Calculated properties

Task: estimate the r2SCAN meta-GGA result for KCeIrO4 [I4mm] (remark: doubtful).
Answer: D(E) averaged from about 0.2 eV below to about 0.2 eV above EF 0.483 states/eV per atom and spin polarisation in the vicinity of the Fermi level 75.96 %

Q: What does DFT (PBEsol) give for BaNa2NI [P4/mmm]?
A: The D(E) averaged from about 0.2 eV below to about 0.2 eV above EF is 0.314 states/eV per atom, the Hill shear modulus is 22.05 GPa, the VRH-averaged elastic modulus E is 53.72 GPa, the elastic constant C11 is 53.75 GPa, the elastic constant C12 is 24.87 GPa and the elastic constant C13 is 11.96 GPa.